| crystal | case | method | remark | result |
|---|---|---|---|---|
| dissociation of adsorbed SiCl2F2 into SiClF2* and Cl* on Si-terminated t-WSi2(112) (tetragonal) | - | r²SCAN+rVV10//rev-vdW-DF2 | not checked against measurements | reaction energy for separately adsorbed reactants and products -1.44 eV |
| Rh(111) with 9.1 F per nm² on its terrace | etch step *RhF2 + *F → RhF3(g) (the Rh is an adatom, and takes F from the terrace), 0.99 nm² cell | r²SCAN+rVV10 | not checked against measurements; its electronic state is in doubt; r2SCAN+rVV10's magnetism here may be an artefact; the open-shell product is less sure | overall reaction energy to the desorbed products 2.50 eV; desorption energy (E_des) of the gas-phase product 2.57 eV; E_des (from the most stable adsorbed form found) 2.76 eV |
| a-Al2O3 with an OH site density of 7.2 sites/nm² | reaction Mo(MeCp)(CO)2(NO) → Mo(MeCp)(CO)(NO)* + CO (Mo(MeCp)(CO)2(NO) = dicarbonyl(methylcyclopentadienyl)(nitrosyl)molybdenum) at a full inhibitor layer of aniline (bound by aniline + OH* → C6H6N* + H2O; 4.5 per nm²), less one molecule per cell,, 1.11 nm² cell | rev-vdW-DF2//r²SCAN+rVV10 | not checked against measurements; one patch of a glass that a learned potential made; the slab has a lower form | reaction energy including product desorption, relative to the separated reactants 2.24 eV |
| reaction SiC* → C* + Si* on Si-terminated NbSi2(10-12) | - | RPBE//rev-vdW-DF2 | not checked against measurements | reaction energy for separately adsorbed reactants and products 0.85 eV |